- GaIn2Rh2 in Immm, no. 71: DFT-r2SCAN ε″ (interband, 0.5 eV) 45, ε″ (interband, 0.75 eV) 22, ε″ (interband, 1 eV) 11, ε″ (interband, 1.25 eV) 10, ε″ (interband, 1.5 eV) 10, ε″ (interband, 2 eV) 9.6